First-principles data

When KTb(C<sub>2</sub>O<sub>4</sub>)(SO<sub>4</sub>)·H<sub>2</sub>O [P2<sub>1</sub>/c, no. 14] is calculated with r2SCAN+rVV10, the 3p orbital population per K atom (occupied states) is 6.0, the DOS-weighted average of E − E<sub>VBM</sub> over occupied K 3p states is -11.14 eV, the 5d orbital population per Tb atom (occupied states) is 1.2, the DOS-weighted average of E − E<sub>VBM</sub> over occupied Tb 5d states is -4.19 eV, the 1s orbital population per H atom (occupied states) is 0.4 and the DOS-weighted average of E − E<sub>VBM</sub> over occupied H 1s states is -7.16 eV.
When YScAl [Cmcm, no. 63] is calculated with r²SCAN, the mean atomic volume is 24.0 Å^3/atom.
We ran r²SCAN on RbAgTcF<sub>6</sub> [P-31c, no. 163] and found that its formation enthalpy is -2.36 eV/atom.
We ran r²SCAN on Ta<sub>3</sub>C<sub>2</sub>As [P6<sub>3</sub>/mmc, no. 194] and found that its plasma energy is 4.39 eV, its r.m.s. Fermi speed is 4.55 ×10⁵ m/s, its ρ<sub>0λ</sub> product is 12.9 ×10⁻¹⁶ Ω m², its ħω_p,min is 3.83 eV, its Drude plasma energy (maximum over directions) is 5.34 eV and its resistivity × MFP along the best axis is 9.32 ×10⁻¹⁶ Ω m².
We ran r2SCAN+U on BaCo<sub>2</sub>(PO<sub>4</sub>)<sub>2</sub> [R-3, no. 148] and found that its in-plane (ab) hole effective mass is 5.0 m₀.
We ran r2SCAN+SOC on Tl<sub>3</sub>VS<sub>4</sub> (thallium vanadium sulfide) [I-43m, no. 217] and found that its r2SCAN+SOC band gap is 2.10 eV. Experimentally, it has a band gap of 1.76 eV (cubic, photoconductivity).
We ran r2SCAN+rVV10 on C<sub>11</sub>H<sub>11</sub>ClN<sub>2</sub>O [P2<sub>1</sub>, no. 4] and found that its E above hull is 230 meV atom⁻¹, its cohesive energy of the solid is 4.92 eV/atom and its density is 1.50 g/cm3.
When Ca2Pd3Sn4 [Cmce] is calculated with r²SCAN, the minimum palladium–tin bond distance d<sub>min</sub> is 2.71 angstrom and the minimum calcium–palladium bond distance d<sub>min</sub> is 3.19 angstrom.
When orthorhombic FeGaO3 [Pna21] is calculated with r2SCAN+U, the m*<sub>h</sub>,∥c is 3.6 m₀, the hole effective mass along [010] is 5.1 m₀ and the m<sub>h</sub>* along a is 6.9 m₀.
We ran r²SCAN on Sc<sub>3</sub>Co<sub>2</sub>In [P4/mmm, no. 123] and found that its compression modulus is 90 GPa.
When Hf<sub>6</sub>PtBi<sub>2</sub> [P-62m, no. 189] is calculated with r²SCAN, the Im ε<sub>inter</sub> at ħω = 3 eV is 14 and the Im ε<sub>inter</sub> at ħω = 5 eV is 11.
When Cs<sub>2</sub>Cu<sub>2</sub>Sb<sub>2</sub>Se<sub>5</sub> [P-1, no. 2] is calculated with r2SCAN+rVV10, the mean Bader atomic volume of cesium is 38.3 Å³, the mean Bader atomic volume of copper is 13.8 Å³, the mean Bader atomic volume of antimony is 26.8 Å³ and the mean Bader atomic volume of selenium is 34.8 Å³.
When ZrNiAs [Pnma, no. 62] is calculated with r²SCAN, the CIE L* is 75, the CIELAB a* is 0.00, the CIELAB b* is 1 and the C*<sub>ab</sub> is 1.
When Hf2Rh5As [Pbam] is calculated with r²SCAN, the mean Bader charge on hafnium atoms is 1.79 e, the mean Bader charge on rhodium atoms is -0.69 e and the mean Bader charge on arsenic atoms is -0.14 e.
We ran r2SCAN+U on Cr<sub>2</sub>Ti<sub>2</sub>O<sub>7</sub> [C2/m, no. 12] and found that its shear modulus μ is 58.8 GPa, its Young's modulus is 157 GPa, its negative ratio of transverse to axial strain is 0.34, its density is 3.89 g/cm3, its bulk modulus is 156 GPa and its universal anisotropy index A^U is 1.0.
When SrSe<sub>3</sub> [P2<sub>1</sub>, no. 4] is calculated with r2SCAN+rVV10, the 4p orbital population per Se atom (occupied states) is 4.5 and the DOS-weighted average of E − E<sub>VBM</sub> over occupied Se 4p states is -2.19 eV.
We ran r²SCAN on Ba<sub>2</sub>InGa<sub>2</sub> [C2/c, no. 15] and found that its real relative permittivity (n² − k²) at 633 nm is -2.2 and its imaginary part of the dielectric function at 633 nm is 17.
When CuZn2F8 [P-1] is calculated with r2SCAN+rVV10, the E above hull is 114 meV atom⁻¹, the cohesive energy of the solid is 3.27 eV/atom and the density is 4.60 g/cm3.
When Pr<sub>2</sub>Zn<sub>5</sub>Pb [Cmcm, no. 63] is calculated with r²SCAN, the elastic stiffness constant C<sub>11</sub> is 140 GPa, the elastic stiffness constant C<sub>12</sub> is 35.5 GPa, the elastic stiffness constant C<sub>13</sub> is 48.3 GPa, the elastic stiffness constant C<sub>22</sub> is 140 GPa, the elastic stiffness constant C<sub>23</sub> is 30.2 GPa and the elastic stiffness constant C<sub>33</sub> is 145 GPa.
We ran r²SCAN on MgZrIn<sub>2</sub> [P4/mmm, no. 123] and found that its principal EFG component V<sub>zz</sub> at the Mg site is 1.49 ×10²¹ V/m², its asymmetry parameter of the electric field gradient at Mg is 0.00, its Mg quadrupolar coupling magnitude is 7.17 MHz, its highest zero-field quadrupole resonance frequency of the Mg nuclei is 2.15 MHz, its principal EFG component V<sub>zz</sub> at the Zr site is 0.39 ×10²¹ V/m² and its asymmetry parameter of the electric field gradient at Zr is 0.00.
We ran r²SCAN on Na<sub>5</sub>YbNbP<sub>4</sub> [Cc, no. 9] and found that its E above hull is 8 meV atom⁻¹, its cohesive energy of the solid is 3.27 eV/atom, its density is 3.21 g/cm3 and its E<sub>form</sub> (SOC) is -0.783 eV/atom.
When ZrNb<sub>2</sub>Ge<sub>2</sub> [P4/mbm, no. 127] is calculated with r²SCAN, the unscreened Drude plasma energy is 2.71 eV, the smallest principal Drude plasma energy ħω_p is 2.55 eV, the lowest plasmon energy is 19.12 eV, the solar absorptance of an opaque sample is 44 %, the VLT (10 nm film) is 23 % and the energy width ΔE of the hyperbolic window is 0.00 eV.
We ran r2SCAN+rVV10 on Cs<sub>2</sub>GaNpBr<sub>6</sub> [C2/m, no. 12] and found that its theoretical energy band gap is 1.72 eV.
When Na<sub>2</sub>Sr<sub>2</sub>MoO<sub>6</sub> [C2/m, no. 12] is calculated with r²SCAN, the theoretical E<sub>g</sub> (direct) is 2.99 eV.